{"formula": "Ti2W", "sg": "Cmcm", "xc": "HSEsol+SOC", "remark": "doubtful: the k-mesh, or the interpolation on it, may be too coarse", "mean density of states in a window of roughly ±0.2 eV centred on EF [states/eV per atom]": 0.744}
{"formula": "tetragonal Al3AsSb2", "sg": "I-4m2, no. 119", "xc": "LDA", "electron effective mass m* [m₀]": 0.10}
{"formula": "orthorhombic MgGeAsP", "sg": "I2_12_12_1, no. 24", "xc": "r²SCAN", "remark": "without LO-TO splitting", "ω_max(Γ) [cm^-1]": 366}
{"formula": "Ga3PAsSb", "sg": "Imm2", "xc": "r²SCAN", "electron effective mass m* [m₀]": 0.06}
{"formula": "MgHgZn2S4", "sg": "R3m", "xc": "PBEsol", "remark": "without LO-TO splitting", "ω_max(Γ) [cm^-1]": 375}
{"formula": "monoclinic ordered Zn0.5Hg0.5Se0.5Te0.5", "sg": "Cm, no. 8", "xc": "r²SCAN", "calculated band gap [eV]": 0.00}
{"formula": "rhombohedral BeCd2ZnTe4", "sg": "R3m, no. 160", "case": "(0001) plane strained biaxially by +2%", "xc": "PBEsol", "remark": "without LO-TO splitting", "ω_max(Γ) [cm^-1]": 461}
{"formula": "tetragonal HfPt5Al4", "sg": "P4/mmm, no. 123", "xc": "optB88-vdW", "mean density of states in a window of roughly ±0.2 eV centred on EF [states/eV per atom]": 0.424}
{"formula": "hexagonal Hf2S", "sg": "P6_3/mmc, no. 194", "case": "uniaxially strained by -1.2% along [11-20]", "xc": "r²SCAN", "volume per atom [Å³/atom]": 19.3}
{"formula": "cubic Ag4LaY", "sg": "F-43m, no. 216", "xc": "HSE06", "volume per atom [Å³/atom]": 22.9}
{"formula": "rhombohedral MgSc2Se4", "sg": "R-3m, no. 166", "xc": "r2SCAN+D3(BJ)", "min. optical phonon freq. at Γ (imag. as negative) [cm^-1]": 20.30}
{"formula": "orthorhombic MoAl2Cu", "sg": "Pmmm, no. 47", "xc": "PET-OMat-S (machine-learned potential)", "GH [GPa]": 48.61, "Hill-averaged Young's modulus [GPa]": 130.3, "νH": 0.340, "longitudinal sound speed in the polycrystalline material [km s⁻¹]": 5.716, "transverse acoustic velocity vT in polycrystalline form [km s⁻¹]": 2.814, "Debye temperature from elastic constants [K]": 386.3}
{"formula": "orthorhombic ordered K0.5Na0.5Mg0.75Zn0.25P", "sg": "Fmm2, no. 42", "xc": "PBEsol", "GH [GPa]": 19.71, "Hill-averaged Young's modulus [GPa]": 49.49, "highest Γ-point phonon frequency of the simulation cell [cm^-1]": 352.8, "mixing energy relative to KNaMg2P2 and KNaZn2P2 in the P4mm structure [meV/atom]": 1.567, "νH": 0.255, "longitudinal sound speed in the polycrystalline material [km s⁻¹]": 5.000}
{"formula": "monoclinic Cu2CdGeSSe3", "sg": "Cm, no. 8", "case": "P = 4 GPa", "xc": "PBEsol", "remark": "without LO-TO splitting", "ω_max(Γ) [cm^-1]": 364}
{"formula": "rhombohedral MgFeF6", "sg": "R-3, no. 148", "xc": "PET-OMat-S (machine-learned potential)", "volume per atom [Å³/atom]": 13.0}
{"formula": "tetragonal ordered YSc0.5In0.5N2", "sg": "P4/mmm, no. 123", "case": "(001) plane strained biaxially by +1.5%", "xc": "r²SCAN", "volume per atom [Å³/atom]": 13.7}